[vdW-DF2] MnAgZn [P4/nmm], neutral manganese on the zinc site, 24-atom cell, μi = μi(pure element) (remark: doubtful: it includes the strain energy of another functional's geometry): defect formation enthalpy ΔHf = 1.91 eV
[r2SCAN] ordered In4.5Ga0.5Sn [P4/mmm], neutral tin on the indium site (site 2 of 4), 24-atom cell, μi = μi(pure element): defect formation enthalpy ΔHf = 0.17 eV
[rSCAN] ordered Sn0.5Ge0.5 [P-6m2], neutral germanium on the tin site (site 1 of 3), Ge-rich environment, 36 atoms per supercell (remark: doubtful: it includes the strain energy of another functional's geometry): defect formation enthalpy ΔHf = 0.20 eV
[r2SCAN] K2HN3C3O3 [Cmcm], neutral carbon vacancy (site 1 of 2), 24-atom cell, μi = μi(pure element): defect formation enthalpy ΔHf = 4.15 eV
[SG4] Ge10Si3C3 [P3m1], neutral silicon vacancy (next to 4 Ge), 48-atom cell, μi = μi(pure element) (remark: doubtful: it includes the strain energy of another functional's geometry): defect formation enthalpy ΔHf = 0.11 eV
[HSE06] Pd9ZnBi2 [P4/mmm], neutral palladium on the bismuth site, 24-atom cell, μi = μi(pure element) (remark: doubtful: it includes the strain energy of another functional's geometry): defect formation enthalpy ΔHf = 1.88 eV
[r2SCAN+D4+SOC] Zn6Se5Te [Cm], neutral Te-on-Se antisite (site 4 of 5), 36-atom cell, from the pure elements (remark: doubtful: it includes the strain energy of another functional's geometry): defect formation enthalpy ΔHf = 0.61 eV
[SevenNet-l3i5 (machine-learned potential)] Mg3Y2 [P4/mmm], neutral magnesium vacancy (site 3 of 4), Y-rich environment, 40 atoms per supercell: defect formation enthalpy ΔHf = 0.76 eV
[TM] Ga4Te2SeS, neutral Ga vacancy (site 6 of 8) in a sheet, 32-atom cell, from the pure elements (remark: doubtful: it includes the strain energy of another functional's geometry): defect formation enthalpy ΔHf = 1.96 eV
[rev-vdW-DF2] OsGa2 [Fddd], neutral osmium vacancy, Ga-rich environment, 36 atoms per supercell (remark: doubtful: it includes the strain energy of another functional's geometry): defect formation enthalpy ΔHf = 1.24 eV
[PET-OMat-S (machine-learned potential)] InGa6P4As3 [Cm], neutral phosphorus vacancy (site 2 of 4), 42-atom cell, μi = μi(pure element): defect formation enthalpy ΔHf = 3.08 eV
[r2SCAN+D4+SOC] FrRbSb3 [Fmmm], neutral francium on the rubidium site, 30-atom cell, μi = μi(pure element): defect formation enthalpy ΔHf = 0.03 eV